Simulation summary

At the RPBE level, diffusion of the Ta vacancy along the Σ13 (31-40) twin boundary in WC-type TaN (remark: not checked against measurements) shows a segregation energy from the same defect in bulk TaN (negative if bound) of -0.91 eV. According to r²SCAN+rVV10 with PBEsol's Born charges and ε∞, perovskite SrZrO3 with 2 Hf for Zr in 8 formula units (one quasi-random cell, stress-free, space group P21/m, pseudocubic axes a ≤ b ≤ c, single domain at 0 K and fixed strain) (remark: this method missed its lab check) has a lowest principal static permittivity of 29.9, a middle principal static permittivity of 33.7 and a highest principal static permittivity of 34.0. At the HSE06-D3(BJ) on r²SCAN+rVV10 geometries level, a bilayer of HfSSe (S-Hf-Se from the bottom) on ZrS2 in AbC BcA stacking (sites lettered from the bottom, anions in capitals, strained to a common lattice) (remark: not checked against measurements; sensitive to the layer spacing, which this method didn't relax) shows an energy relative to AbC AbC stacking of 30.75 meV per unit cell. According to HSE06, a La substitutional on Zr complexed with a F substitutional on O (La_{Zr}–F_{O}) in ordered Hf0.5Zr0.5O2 (Pc, No. 7) (spin-1/2 center of approximate C1 symmetry in the +1 charge state, on the O site bonded to 2 Hf and 1 Zr (mean bond length 2.11 Å), polar o-phase, Hf and Zr ordered on alternate (001) planes) (remark: a lower, rearranged state exists) has a net spin on all the F atoms of 0.00 electrons, a net spin on all the Hf atoms of -0.01 electrons, a net spin on all the La atoms of 0.03 electrons, a net spin on all the O atoms of 0.99 electrons and a net spin on all the Zr atoms of -0.02 electrons. According to PBE0-D3(BJ)//ωB97X-D3(BJ), the gas-phase dissociation MgCp(vinyl) → MgCp + C2H3 (remark: not checked against measurements) has a bond dissociation energy at 0 K of 2.92 eV. According to HSE06 on r²SCAN geometries, Pt_i in amorphous InGaZnO4 (averaged over cells with only the lowest-energy site of each counted) (remark: not checked against measurements; a learned potential made the glass) has a transition level above valence band (+4/+2) of 0.92 eV. At the PBEsol level, randomly distributed Cl_W substitutional defects in cubic W (wolfram) (Im-3m, No. 229) (c = 12.0/100 per lattice site) (remark: the lattice partly rebuilt itself on relaxing) shows a root-mean-square displacement of the atoms from their lattice sites of 0.28 Å and a largest principal strain against the perfect crystal at equal volume (in any cell, uncertain by up to 2 points) of 0.4 %. According to HSE06, B on C's site next to Mg on Si's site in 4H-SiC (P63mc) (on the hexagonal site of Si and the quasi-cubic site of C, net spin 1 μB at charge 0 and 0 μB at charge -1) (remark: one charge is never the lowest (negative U)) has a mass-weighted displacement ΔQ between the charge states (0/-1) of 0.77 amu^½ Å and a largest displacement of an atom between the charge states (0/-1) of 0.08 Å. At the r²SCAN ΔSCF on r²SCAN+rVV10 geometries level, a C atom (in C8H22N2Si; bonded to 3 H and C; C-C 1.53 Å) of reacted SiH2(NHtBu)2 (turned into C8H23N2Si (with H from the slab, on Ru)) on H/Ru(0001) (1 ML, fcc hollow) (adsorbate coverage of 0.63 per nm²) (remark: its lab check passed, but had no case like this; other products may be lower; the hole is probably overscreened in this small cell) shows a core-level C 1s binding energy (from the Fermi level, calibrated to one measured line) of 284.71 eV. According to r²SCAN on r²SCAN+rVV10 geometries, a surface As atom (bonded to H and 3 In; 0.4 Å below the adsorbate-free surface's top heavy atom) beside the adsorbed product of the step H2O → OH* + H* (H2O dissociates at a bond to H) on clean InAs(110) (adsorbate coverage of 0.64 per nm²) (remark: the product may have lower forms) has a Bader charge of As (ground state) of -0.34 e and a Bader charge of As (with the core hole, counting its charge) of -0.39 e. At the HSE06 on r²SCAN+rVV10 geometries level, Pca2₁ ZrO2 with Ge on 3.12% and Sn on 3.12% of the cation sites (fully relaxed at zero stress, one Zr30GeSnO64 special quasirandom structure, uniform switching path that exchanges the polar and spacer layers) (remark: the band's highest image may be no saddle) shows a calculated band gap (at the transition state) of 5.5 eV. At the HSE06 level, a missing O atom (v_{O}) in theta-aluminum(III) oxide (O site type: 3 × Al at mean 1.79 Å, spin polarization 0 μB at q = 0 and 1 μB at q = -1) shows a mass-weighted displacement ΔQ between the charge states (0/-1) of 1.49 amu^½ Å and a largest displacement of an atom between the charge states (0/-1) of 0.13 Å. At the HISS level, W on Hf's site in HfO2 (Pca21) (net spin 3 μB at charge -1 and 2 μB at charge -2) (remark: one charge is never the lowest (negative U)) shows a mass-weighted displacement ΔQ between the charge states (-1/-2) of 4.44 amu^½ Å and a largest displacement of an atom between the charge states (-1/-2) of 0.30 Å. According to LAK on r²SCAN geometries, an O atom (bonded to 2 Ga and 1 Zn; 3.34 Å from the defect) at interstitial H (charge -1; as a hydroxyl; nearest metals Ga at 2.3 Å, Ga at 2.4 Å, Ga at 2.6 Å, Zn at 2.7 Å and Ga at 3.1 Å) in amorphous ternary oxide containing gallium and zinc in a mole ratio of 5 to 1 (remark: such values missed their lab check; a learned potential made the glass; metals trap two of the electrons) has a quadrupole coupling C_Q of ¹⁷O of 5.63 MHz. According to PBEsol on HSE06 geometries, Cr on La's site in hexagonal La2O3 (P-3m1) (charge 0, spin 3/2, about Cs symmetry, nucleus: La with 7 O at 2.36 to 2.80 Å, 3.97 Å from the atom with the most spin, mean of 2 alike) (remark: hardly checked against measurements for such a metal; the isotropic part lacks core polarization) has an isotropic ¹³⁹La hyperfine coupling a of 6.28 MHz and an axial ¹³⁹La hyperfine coupling b (A∥ = a + 2b) of 0.55 MHz. According to r²SCAN+rVV10, wurtzite AlN with hafnium substituted on 6.25% of cation sites and a compensating cation-vacancy concentration of 2.08% of cation sites ((0001) film, in-plane biaxial strain -1%, a single quasi-random Al44Hf3N48 configuration, best (lowest) unconstrained path found for reversing P in 48 f.u.) has a volume per cation site (at the transition state) of 21.37 Å³, a c/a ratio (at the transition state) of 1.645 and a calculated band gap (at the transition state) of 3.1 eV. According to r²SCAN+rVV10//rev-vdW-DF2, the reaction Hf(N(CH3)2)3(NH3)(Cp)* → Hf(N(CH3)2)3(NH2)(Cp)* + H* on Hf/N-terminated HfN(100) (remark: this method puts whole depositions too far uphill) has a reaction energy (each species adsorbed separately) of -1.99 eV. At the LAK ΔSCF on r²SCAN geometries level, an O atom (neighbours Ga at 1.93 Å (which has 4 O), Zn at 1.95 Å (4 O), Zn at 2.00 Å (4 O), Zn at 2.11 Å (5 O); 1.43 Å from the defect) at an O vacancy (charge +2; the missing O was bonded to 1 Ga and 3 Zn; nearest metals Ga at 1.8 Å, Zn at 2.2 Å, Zn at 2.3 Å, Zn at 2.3 Å and Zn at 3.1 Å) in amorphous Ga-Zn oxide (Ga:Zn = 1:2) (remark: not checked against measurements; a learned potential made the glass; without the cell's charged background, about 0.2 eV higher per unit of positive charge) shows a core-level O 1s binding-energy shift (relative to its element's mean in the defect-free film) of 0.59 eV. According to r2SCAN, a Hf substitutional on Ru (Hf_{Ru}) in cubic RuSi (ruthenium monosilicide) (Pm-3m, No. 221) (remark: not checked against measurements; may not be converged with the cell's size) has a solution energy (against bulk Hf and bulk Ru) of 2.63 eV. According to PBEsol on HSE06 geometries, a Si substitutional complexed with a N substitutional (Si_{C}–N_{C}) in cubic diamond (carbon) (charge 0, spin 1/2, about Cs symmetry, nucleus: Si with 1 N at 1.65 Å and 3 C at 1.73 to 1.74 Å, part of the defect, 2.7 Å from the atom with the most spin) has a net spin on the atom (in its Voronoi cell) of 0.006 electrons. According to r²SCAN ΔSCF, a Ga atom (neighbours O at 1.91, 1.97, 2.04, 2.09 and 2.34 Å; H at 1.65 Å; nearest metal Ga at 3.04 Å; 1.65 Å from the defect) at interstitial H (charge -1; as H on metal; nearest metals Ga at 1.7 Å, Ga at 1.9 Å, In at 3.3 Å, Ga at 3.4 Å and Ga at 3.4 Å) in amorphous In-Ga oxide (In:Ga = 1:2) (remark: not checked against measurements; a learned potential made the glass; usually not the lowest form at this charge; without the cell's charged background, about 0.2 eV higher per unit of positive charge) has a core-level Ga 2p binding-energy shift (relative to its element's mean in the defect-free film) of -0.33 eV. At the r²SCAN+rVV10 level, a C atom (in CH3; bonded to 3 H, and to Si of the surface) of reacted InMe3 (split into C2H7InO (with OH from the slab, with no bond to the surface) and CH3 (on Si)) on Si(111), with one OH on each top Si atom (coverage 0.87 per nm²) (remark: an idealized termination; other products may be lower) shows a shortest bond length C-H of 1.09 Å, a longest bond length C-H of 1.10 Å, a bond length C-Si (to the surface) of 1.90 Å and a height above the adsorbate-free surface's top heavy atom of 0.3 Å. According to RPBE at r²SCAN's lattice, Ga on Al's site next to Si on Al's site in wurtzite AlN (P63mc) (charge +1, C1 symmetry, atom: the defect's Si, with 4 N as neighbours) has a single-atom (Einstein) wavenumber (stiffest axis, with all other atoms held) of 552 cm-1. At the r2SCAN level, Ni on Si's site in Si2N2O (Cmc21) (net spin 3 μB at charge -1 and 2 μB at charge -2) (remark: such values missed their lab check) shows an emission width at 0 K (electron capture at charge -1) of 0.54 eV and an emission width at 0 K (hole capture at charge -2) of 0.54 eV. According to HSE06, interstitially incorporated C close to where the SiO2 film meets the 4H-SiC(11-20) substrate (on the amorphous SiO2 side of interface 2 at 0.7 Å, 1 C + 1 O neighbours in the +2 state and 1 O + 2 Si in the -2 state) (remark: one site in one model; includes a wider rearrangement of the stack; this method missed its lab check) has an effective correlation energy U (charge +1) of -1.38 eV and an effective correlation energy U (charge 0) of 2.77 eV. According to r²SCAN with semicore states, a Zn atom (bonded to 4 O at 1.90 to 2.07 Å) (the higher in coupling of 2 such) in In-Ga-Zn oxide (amorphous, 5:1:6 metal atomic ratio) (no defects, quench #5) (remark: such values missed their lab check; a learned potential made the glass; the sign means little, as η is near 1) has a quadrupole coupling C_Q of ⁶⁷Zn of 21.9 MHz. At the r²SCAN+rVV10 level, a freestanding (-111)-oriented monoclinic Hf0.5Zr0.5O2 (P21/c) thin film with a thickness of 6 cation layers (Hf and Zr in alternate planes, with 2 H2O taken up on each face, doped with 1 Si for Hf per 44 Å² cell, dopants in the second cation layer at the face with the higher vacuum level before doping) (remark: not checked against measurements) shows a mean effective coordination number of Si of 4.0, a mean bond length of Si of 1.628 Å, a mean Bader charge of Si of 3.21 e and a mean change in the bond vectors far from the dopants of 0.03 Å. According to rev-vdW-DF2, an adsorbed aluminum cluster of 3 atoms on single-layer MoSe2 (unreacted with the surface) (remark: the same calculation in r2SCAN+rVV10 missed its lab check) has an energy of the heaped or upright form less the flat-lying form of 0.26 eV. At the PBEsol on r²SCAN geometries level, Ga_Ti in a-Ti47N33O20 (site average) (remark: not checked against measurements; a learned potential made the glass; some hops don't start from their lowest state; only 2 sites gave a value; sites were chosen for an easy hop of the host's atom) shows a binding energy to a neighbouring Ti vacancy (positive if they attract) of 0.07 eV, a barrier to hop into a neighbouring Ti vacancy of 0.34 eV and an activation energy of the vacancy hop relative to Ti's own (barrier difference less binding) of -0.81 eV. At the r²SCAN on r²SCAN+rVV10 geometries level, a free-standing (0001) film of 6 cation layers cut from wurtzite (P63mc) GaN (2×2 cell, with 1 × (N³⁻ added on the positive face and N³⁻ taken off on the negative face) per 35 Å² cell) (remark: not checked against measurements; unsure, as the film's gap is nearly or fully closed in r2SCAN+rVV10) shows a surface energy (mean of both faces) of 2.8 J/m², an energy relative to the bulk wurtzite (P63mc) phase of 511.9 meV per cation, an energy change from the bare film (per pair of charges put on the faces, negative if favorable) of -2.171 eV and a vacuum level at the polarization's positive face minus that at its negative face of -1.12 eV. According to transition-state theory on RPBE//r²SCAN+rVV10, the reaction AlCl3(g) → AlCl2* + Cl* (dissociative adsorption; AlCl2 goes to the N rest atom and Cl to the In adatom) at an adatom and the nearest rest atom (bare In and bare N) on clean InN(000-1)-(2×2) surface with In adatoms (lateral cell area of 1.30 nm²) (remark: r2SCAN+rVV10 missed its lab check on barriers; the saddle may be that of another motion) has a log10 of the rate constant of crossing the barrier in s⁻¹ (from the adsorbed state, 400 °C) of 10.2, a log10 of the rate constant of crossing the barrier in s⁻¹ (from the adsorbed state, 550 °C) of 10.8 and a log10 of the rate constant of crossing the barrier in s⁻¹ (from the adsorbed state, 700 °C) of 11.2. At the r²SCAN+rVV10 level, one Hf atom on free-standing monolayer 1H-WSe2 with two neighbouring empty Se columns (remark: this method missed its lab check) shows an energy relative to the free atom (at the transition state for passing through) of -5.17 eV, an energy relative to bulk Hf (at the transition state for passing through) of 1.52 eV and an energy relative to an adatom on the pristine sheet (at the transition state for passing through) of -3.39 eV.